Calculated properties

Calculations on EuIr2B2 in Fddd with DFT (r2SCAN) yield a heat of formation of -0.79 eV atom⁻¹.
Calculations on C12H11Br2NO4 in P-1 with r2SCAN+rVV10 yield a heat of formation of -0.28 eV atom⁻¹.
Calculations on BeIn2S4 in I-42m with DFT (r2SCAN) yield a heat of formation of -0.88 eV atom⁻¹.
Calculations on C22H28Cd2Cl2N4O6 in P-1 with r2SCAN+rVV10 yield a heat of formation of -0.36 eV atom⁻¹.
With r2SCAN+rVV10, we obtain for SrCa2SnS4 in P2/m a heat of formation of -1.94 eV atom⁻¹.
With DFT (r2SCAN), we obtain for Rh3Zn2Ge in Cmmm a heat of formation of -0.56 eV atom⁻¹.
Calculations on C15H15NO6S in P-1 with r2SCAN+rVV10 yield a heat of formation of -0.31 eV atom⁻¹.
With DFT (r2SCAN), we obtain for CuBe in Pm-3m a heat of formation of -0.11 eV atom⁻¹.
Calculations on Na3Tl2RuO6 in C2/m with DFT (r2SCAN) yield a heat of formation of -1.27 eV atom⁻¹.
With r2SCAN+U, we obtain for BiCrO4 in Cmcm a heat of formation of -1.64 eV atom⁻¹.
Calculations on Na2YScO4 in P2/m with DFT (r2SCAN) yield a heat of formation of -3.05 eV atom⁻¹.
With r2SCAN+rVV10, we obtain for Sn3Te4 in C2/m a heat of formation of -0.25 eV atom⁻¹.